Calculated properties

Crystal  System  Functional  Remark  Result
bare Mo(110)  reaction C5H5* → C5H4* + H* (ligand's decomposition on a metal; following CpH → C5H5* + H), 1.12 nm² cell  rev-vdW-DF2//r2SCAN+rVV10  not checked against measurements  reaction energy 0.01 eV; ΔE$_r$ to the product at the lowest-energy site found -0.27 eV
the reaction cyclo[CH(CH2CH3)CH2CH2CH2CH2]* → cyclo[C(CH2CH3)CH2CH2CH2CH2]* + H* on Ru(10-15)  -  r2SCAN+rVV10//rev-vdW-DF2  not checked against measurements  reaction energy at infinite separation of the adsorbed species -0.43 eV